Zr2PdCu2 (space group P4/mbm) was studied in r²SCAN, where its volume-specific absorption cross-section σ_abs/V of a small sphere in H₂O (400–700 nm) equals 14 μm²/μm³ and its volume-specific absorption cross-section σ_abs/V of a small sphere in H₂O (700–1350 nm) equals 6.4 μm²/μm³.